Computed values

formula, symmetry, case, theory, remark, ΔE_f [eV atom⁻¹]
monoclinic Cd6Pb2SSe7, "Cm, No. 8", -, MACE-MPA-0 (machine-learned potential), -, -0.50
rhombohedral Se4Sn3Zn, "R-3m, No. 166", -, PET-MAD-S 1.6 (machine-learned potential), -, -0.42
hexagonal AlN2Nb3, "P6_3/mmc, No. 194", -, r²SCAN+rVV10, -, -0.92
cubic Ba2CdO6Se, "Fm-3m, No. 225", -, DFT (PBEsol), -, -1.78
orthorhombic Cs2MgSi, "Cmcm, No. 63", -, r2SCAN meta-GGA, -, -0.01
orthorhombic CrPZr, "Pnma, No. 62", -, DFT-LDA, doubtful: it includes the strain energy of another functional's geometry, -0.94
triclinic CaMgO4, "P-1, No. 2", "P-1 ordering, 58% unlike pairs", r2SCAN meta-GGA, -, -2.00
monoclinic Fe10GeSn, "C2/m, No. 12", -, r2SCAN meta-GGA, -, 0.00
tetragonal AlCuRu2, "P4/mmm, No. 123", -, RPA@PBEsol, doubtful: it includes the strain energy of another functional's geometry, -0.11
orthorhombic Mo2Se8TaV, "Pmm2, No. 25", -, rVV10, -, -0.62
rhombohedral Cd5S2Te3, "R-3m, No. 166", -, SOGGA, doubtful: it includes the strain energy of another functional's geometry, -0.30
monoclinic S4SnW, "Cm, No. 8", -, MACE-MPA-0 (machine-learned potential), doubtful: it includes the strain energy of another functional's geometry, -0.32
cubic AgInLi2, "F-43m, No. 216", -, DFT-LDA, -, -0.34
InSbTe3, Cmc21, -, rev-vdW-DF2, -, -0.18
triclinic C12H4N2S2, "P-1, No. 2", -, r²SCAN+D3(BJ), -, 0.20
tetragonal Cr2V5Zr, "I4/mmm, No. 139", -, DFT (PBEsol), -, 0.16
cubic AgAu4La, "F-43m, No. 216", -, r2SCAN meta-GGA, -, -0.50
trigonal Ag2CuSn, "P3m1, No. 156", -, DFT-LDA, -, 0.21
GeRhF6, R-3, -, SevenNet-l3i5 (machine-learned potential), -, -1.94
VW, Cmmm, -, RPA@r²SCAN, -, -0.05
tetragonal Ir2Nb5Ti, "P-4m2, No. 115", -, N12, -, -0.48
cubic BCo6Zr2, "Fm-3m, No. 225", -, DFT (PBEsol), -, -0.42
orthorhombic AlCuPt2, "Cmmm, No. 65", -, DFT-LDA, -, -0.68
orthorhombic Mg8SeTe7, "Pmm2, No. 25", -, LAK, doubtful: it includes the strain energy of another functional's geometry, -1.01